vdW-DF-cx predicts that a Sb substitutional on Se in Hg4Te3Se (space group P-43m) (site fraction 1/4) has a computed gap between filled and empty levels of 0.000 eV.
HSE06@PBE gives an O substitutional on F in rutile MgF2 (space group P42/mnm) (biaxial ε∥ = -2.4% on (001), 6.25% O) a computed gap between filled and empty levels of 4.294 eV, a net spin moment of the cell of 1 μB and a largest spin moment on one atom of 0.508 μB.
GGA-PBEsol gives Hf substituting for Y (site 1 of 2) in Y2Sc2AlN5 (space group R3m) (1 in 6) a computed gap between filled and empty levels of 0.000 eV.
PBE+D3(BJ) predicts that neutral S on the Sn site in SnGeSSe3 (space group P3m1) (periodic cell with 24 atoms) has a computed gap between filled and empty levels of 0.000 eV.